compound  symmetry  method  result
Ti4GaC2As  P-6m2  r2SCAN meta-GGA  bulk modulus 159 GPa
potassium gold arsenide (K<sub>3</sub>Au<sub>3</sub>As<sub>2</sub>)  R-3m  r2SCAN+rVV10  electron density of states mass 0.37 m_e; effective density of conduction states at 300 K 5.6e+18 per cm³; distance to the next conduction band 0.81 eV; hole mass 0.61 m_e; hole density of states mass 1.2 m_e; effective density of valence states at 300 K 3.3e+19 per cm³
Ba<sub>2</sub>IrIn<sub>6</sub> intermetallic  P-3m1  r2SCAN meta-GGA  unscreened plasma energy of free electrons 3.24 eV; least unscreened plasma energy over polarisations 3.18 eV; lowest plasmon 10.64 eV; plasmonic quality −ε1/ε2 at 633 nm 0.42; sunlight absorbed by an opaque piece 37 %; daylight through a 10 nm film 28 %
strontium indium oxide (Sr<sub>3</sub>InO)  C2/m  r2SCAN+rVV10  permittivity at 633 nm (ε1) -2.2; permittivity at 633 nm (ε2) 5.7